Simulation summary

zinc blende AlN doped with 25% La on the cation sites, fully relaxed Al36La12N48 supercell, one special quasi-random structure; HSE06 on r2SCAN+rVV10 geometries (remark: not checked against measurements); highest occupied level relative to that of the wurtzite phase, aligned at the anions: -0.12 eV; conduction band edge position relative to the wurtzite conduction band edge, aligned at the anions: -0.26 eV
halite-structured AlN with a cation-site Be occupancy of 6.25% and compensating nitrogen vacancies making up 2.08% of the N sublattice, fully relaxed Al45Be3N47 supercell, one special quasi-random structure; HSE06 on r2SCAN+rVV10 geometries (remark: not checked against measurements); highest occupied level relative to that of the wurtzite phase, aligned at the anions: 0.66 eV; conduction band edge position relative to the wurtzite conduction band edge, aligned at the anions: 0.08 eV
Ca/V co-doped rocksalt AlN with 4.17% Ca and 2.08% V on the cation sites, fully relaxed Al45Ca2VN48 supercell, one special quasi-random structure; HSE06 on r2SCAN+rVV10 geometries (remark: not checked against measurements); highest occupied level relative to that of the wurtzite phase, aligned at the anions: 0.46 eV; conduction band edge position relative to the wurtzite conduction band edge, aligned at the anions: -0.47 eV
zinc blende AlN with Cr on 16.7% of the cation sites, stress-free, one quasi-random Al40Cr8N48 cell; HSE06 on r2SCAN+rVV10 geometries (remark: not checked against measurements); highest occupied level relative to that of the wurtzite phase, aligned at the anions: 0.45 eV; conduction band edge position relative to the wurtzite conduction band edge, aligned at the anions: -0.05 eV
AlN in the flat-layer P6_3/mmc-type hexagonal structure (planarity imposed), 25% of cation sites occupied by Er, fully relaxed Al36Er12N48 supercell, one special quasi-random structure; HSE06 on r2SCAN+rVV10 geometries (remark: not checked against measurements; 4f levels left out); highest occupied level relative to that of the wurtzite phase, aligned at the anions: 1.15 eV; conduction band edge position relative to the wurtzite conduction band edge, aligned at the anions: -0.33 eV
Zn-doped Al0.67Sc0.33N in the planar-constrained layered hexagonal phase (12.5% cation substitution, compensating vacancies at 4.17% of N sites), fully relaxed Al26Sc16Zn6N46 supercell, one special quasi-random structure; HSE06 on r2SCAN+rVV10 geometries (remark: not checked against measurements); highest occupied level relative to that of the wurtzite phase, aligned at the anions: 0.66 eV; conduction band edge position relative to the wurtzite conduction band edge, aligned at the anions: 0.19 eV
Al0.75Sc0.25N in the flat-layer P6_3/mmc-type hexagonal structure (planarity imposed), 16.7% of cation sites occupied by Y, fully relaxed Al28Sc12Y8N48 supercell, one special quasi-random structure; HSE06 on r2SCAN+rVV10 geometries (remark: not checked against measurements); highest occupied level relative to that of the wurtzite phase, aligned at the anions: 1.12 eV; conduction band edge position relative to the wurtzite conduction band edge, aligned at the anions: -0.54 eV
zinc blende Al0.75Sc0.25N doped with 8.33% Gd on the cation sites, fully relaxed Al32Sc12Gd4N48 supercell, one special quasi-random structure; HSE06 on r2SCAN+rVV10 geometries (remark: not checked against measurements; 4f levels left out); highest occupied level relative to that of the wurtzite phase, aligned at the anions: -0.07 eV; conduction band edge position relative to the wurtzite conduction band edge, aligned at the anions: -0.68 eV
Y-substituted AlN in the rocksalt structure (Y cation-site fraction 8.33%), fully relaxed Al44Y4N48 supercell, one special quasi-random structure; HSE06 on r2SCAN+rVV10 geometries (remark: not checked against measurements); highest occupied level relative to that of the wurtzite phase, aligned at the anions: 0.96 eV; conduction band edge position relative to the wurtzite conduction band edge, aligned at the anions: -0.14 eV
rock salt Al0.83Sc0.17N with compensating vacancies on 4.17% of the cation sites and compensating vacancies on 4.17% of the N sites, fully relaxed Al38Sc8N46 supercell, one special quasi-random structure; HSE06 on r2SCAN+rVV10 geometries (remark: not checked against measurements); highest occupied level relative to that of the wurtzite phase, aligned at the anions: -0.43 eV; conduction band edge position relative to the wurtzite conduction band edge, aligned at the anions: 0.28 eV
zinc blende AlN doped with 16.7% Lu on the cation sites, fully relaxed Al40Lu8N48 supercell, one special quasi-random structure; HSE06 on r2SCAN+rVV10 geometries (remark: not checked against measurements); highest occupied level relative to that of the wurtzite phase, aligned at the anions: -0.06 eV; conduction band edge position relative to the wurtzite conduction band edge, aligned at the anions: -0.78 eV
halite-structured Al0.75Sc0.25N with a cation-site Hf occupancy of 8.33% and an anion-site C occupancy of 8.33%, fully relaxed Al32Sc12Hf4C4N44 supercell, one special quasi-random structure; HSE06 on r2SCAN+rVV10 geometries (remark: not checked against measurements); highest occupied level relative to that of the wurtzite phase, aligned at the anions: 0.53 eV; conduction band edge position relative to the wurtzite conduction band edge, aligned at the anions: -0.98 eV